zinc-blende MgSe by r2SCAN -> static k value 6.7